DFT results

Crystal & Symmetry & System & Theory & Remark & Result \\
\hline
wurtzite GaN & - & P replacing N complexed with an interstitial H atom ($\mathrm{P_{N}}$–$\mathrm{H_{i}}$), total magnetic moment 1 μB for q = 0 and 0 μB for q = -1, metastable configuration at q = -1 & HISS + one-dimensional multiphonon theory with HSE06 coupling & one charge is never the lowest (negative U); such values missed their lab check badly, and real capture can be far faster & direct multiphonon capture cross-section at 300 K (electron capture at charge 0) 1.9e-14 cm² \\
monoclinic HfO2 & P21/c & Al on Hf's site next to La on Hf's site, in its lowest form at each charge & r2SCAN & not checked against measurements & lowest principal value of the elastic dipole (positive if it expands the crystal) (charge -2, Fermi level at the valence band top) 1.1 eV; middle principal value of the elastic dipole (positive if it expands the crystal) (charge -2, Fermi level at the valence band top) 10.8 eV; highest principal value of the elastic dipole (positive if it expands the crystal) (charge -2, Fermi level at the valence band top) 26.1 eV \\
bare MgO(100) surface & - & reaction Mg(dmae)2* + 2 H* (on O) → Mg vacancy holding 2 H + Mg(dmae)2(g) (dmae = 2-dimethylaminoethoxide) at a top Mg atom (originally bonded to 5 O), 1.41 nm² surface cell & r²SCAN+rVV10 & not checked against measurements; a state may be metastable; crowded by its periodic images & desorption energy of the etch product 3.57 eV \\
an O vacancy holding one H in amorphous In-Ga-Sn oxide (In:Ga:Sn = 1:1:1) & - & mean over sites & r²SCAN + transition-state theory & a learned potential made the glass; not checked against measurements; in r2SCAN it would probably ionise first at some sites & log10 of the lowest-barrier hop's rate per second (charge +1, from H on metal to a hydroxyl, at 100 °C) -1.9; log10 of the lowest-barrier hop's rate per second (charge +1, from H on metal to a hydroxyl, at 250 °C) 2.3; log10 of the lowest-barrier hop's rate per second (charge +1, from H on metal to a hydroxyl, at 400 °C) 4.7 \\
substrate-free HfO$_{2}$ film with a thickness of 6 cation layers, cut parallel to the (100) plane of the polar Pca21 crystal & - & c is the polar axis, 1×2 in-plane supercell, bare, 1 Si on Hf sites per 51 Å² cell, in the film's middle layers & r²SCAN+rVV10 & not checked against measurements; includes the doped film's leaving its phase & mean change in the bond vectors far from the dopants 0.52 Å \\
the gas-phase dissociative electron attachment e⁻ + Cr(C6H6)(CO)2 → Cr(CO)2⁻ + C6H6 & - & - & ωB97M-V//ωB97X-D3(BJ) & not checked against measurements; a ground state's spin is unsure; spin-contaminated & thermochemical threshold energy at 0 K 1.27 eV \\
reaction Ni(EtCp)2* → Ni(cyclo[C(CHCH3)CHCHCHCH])(EtCp)* + H* on Al/Ni-terminated NiAl(110) precovered with 2.4 (EtCp) per nm² & - & surface cell area 1.64 nm² & harmonic transition-state theory on r²SCAN+rVV10//rev-vdW-DF2 & the same calculation in rev-vdW-DF2 missed its lab check on clean surfaces' barriers; the barrier may be too high, as the path starts above the reactants' lowest state; the layer rearranges into a higher form than its reference, and a lower one may exist; the search may have missed a lower arrangement of the layer; may be too fast, as any rise to the separated fragments isn't counted & log10 of the forward rate constant in s⁻¹ (200 °C) -3.0; log10 of the forward rate constant in s⁻¹ (300 °C) -0.3; log10 of the forward rate constant in s⁻¹ (400 °C) 1.5; log10 of the reaction probability per collision from the gas (300 °C, if the layer doesn't block it) -11.4 \\
one adsorbed Cr atom on an Ir(100) substrate & - & - & PBEsol & the same calculation in r2SCAN+rVV10 missed its lab check on metal adatoms; functionals disagree on its spin & adsorption energy from the free atom (negative if bound) -4.667 eV \\
a-In–Ga–Zn–O with cation ratio In:Ga:Zn = 2:1:2 & - & metal with a share of the trapped electrons at an O vacancy (charge 0) & r2SCAN & such values missed their lab check, which had only other elements; a learned potential made the glass; some sites may ionize in a larger cell & size of the quadrupole coupling C_Q of ¹¹⁵In (mean over the 5 sites where it's bonded to 5 O) 149 MHz \\
amorphous oxide of Ga and Zn in the atomic ratio 5:1 & - & O atom (bonded to 3 Ga; 2.19 Å from the defect) at an O vacancy (charge +2; the missing O was bonded to 2 Ga and 1 Zn; nearest metals Zn at 2.2 Å, Ga at 2.4 Å, Ga at 2.9 Å, Zn at 3.3 Å and Ga at 3.3 Å) & r2SCAN & such values missed their lab check; a learned potential made the glass; includes a lasting rearrangement of the glass & quadrupole coupling C_Q of ¹⁷O 4.10 MHz; field-gradient asymmetry η 0.82 \\
reaction Ni(iPr-dad)2(g) → Ni(s) + 2 CH3CHCH2(g) + 2 CH3CN(g) + 2 C2H4(g) + 2 HCN(g) + 2 H2(g) & - & iPr-dad: 1,4-diisopropyl-1,4-diazabutadiene & RPBE//rev-vdW-DF2 & this method missed its lab check, putting depositions too far uphill & electronic reaction energy 4.81 eV; reaction free energy with each gas at 1 bar (200 °C) -3.39 eV; reaction free energy with each gas at 1 bar (300 °C) -4.87 eV; reaction free energy with each gas at 1 bar (400 °C) -6.35 eV \\
c-indium(III) oxide & - & erbium replacing indium, In site with C2 symmetry, charge state +2, free-carrier scattering neglected, defect concentration 1 × 10²⁰ cm⁻³ & HSE06 (partly with r²SCAN force constants) + T-matrix and Boltzmann transport & the same calculation in r2SCAN missed its lab check on dopants that give free carriers & mean phonon-defect scattering rate from the mass change alone (0.5 THz) 0.0031 ns⁻¹; mean phonon-defect scattering rate from the mass change alone (1 THz) 0.053 ns⁻¹; mean phonon-defect scattering rate from the mass change alone (1.5 THz) 0.32 ns⁻¹; mean phonon-defect scattering rate from the mass change alone (2 THz) 1.4 ns⁻¹; mean phonon-defect scattering rate from the mass change alone (3 THz) 12 ns⁻¹; mean phonon-defect scattering rate from the mass change alone (4 THz) 17 ns⁻¹ \\
Ni$_{2}$Al$_{3}$ & P$\bar{3}$m1 & Zr replacing Al (ZrAl), lowest-energy inequivalent site & r2SCAN & - & Bader charge of Zr 1.49 e; magnetic moment of Zr 0 μB; relaxation volume 10.0 Å³; shortest Zr-Ni distance 2.47 Å; shortest Zr-Al distance 2.85 Å \\
hydroxylated (001) surface of anatase TiO$_{2}$ with 4.7 terminal OH groups per nm² & - & C atom (bonded to 3 H and C) of intact adsorbed BuOH, adsorbate coverage of 0.78 per nm² & r²SCAN on r²SCAN+rVV10 geometries & the real surface's full reconstruction is left out & Bader charge of C (ground state) -0.01 e; Bader charge of C (with the core hole, counting its charge) -1.05 e; adsorbate's gain of Bader electrons with the core hole (which overstates the charge transfer) 0.06 \\
SiH$_{2}$Cl$_{2}$* → SiH$_{2}$Cl* + Cl* on Si-terminated CoSi$_{2}$(111) with 9.0 Cl nm⁻² preadsorbed & - & surface cell area 1.12 nm² & RPBE//rev-vdW-DF2 & the surface itself rearranges; the layer rearranges into a higher form than its reference, and a lower one may exist; the barrier may be too high, as the path starts above the reactants' lowest state; may include a further rebuilding of the surface & reverse activation barrier from the separately adsorbed products 1.98 eV \\
4H-SiC (space group P6₃mc) with 1.56% of the Si atoms replaced by Be (7.6×10²⁰ cm⁻³) & - & neutral impurity under periodic boundary conditions, hexagonal-layer site surrounded by 4 C, site-symmetry group 3m, cell held at the undoped r2SCAN lattice, without spin-orbit coupling & r2SCAN & not checked against measurements; another form is close in energy, and other methods may prefer it; its carriers are neither clearly free nor bound & shift of the conduction band edge on doping (aligned at the host's cores) 0.075 eV; spectral weight kept by the conduction band edge 99 %; share of the conduction band edge on Be 0.1 %; spin splitting of the conduction band edge (minority minus majority) 0.007 eV \\